First-principles data

amorphous Si3N4 film surface (4.3 NH2/nm² and 4.3 NH/nm²) against amorphous SiO2 film surface (4.1 OH/nm²), initial uptake of dimethylbis(methylcyclopentadienyl)hafnium with no inhibitor, precursor partial pressure 10 Pa by transition-state theory on r²SCAN+rVV10 (no better than guessing on published processes) (remark: this method missed its lab check on sticking probabilities; first steps on ideal surfaces, not a film's selectivity; one patch of a glass that a learned potential made; the slab has a lower form; this approach missed its lab check on selectivity) => log10(R_Si3N4/R_SiO2) for uptake at 150 °C -8.4, log10(R_Si3N4/R_SiO2) for uptake at 250 °C -7.0, log10(R_Si3N4/R_SiO2) for uptake at 350 °C -6.1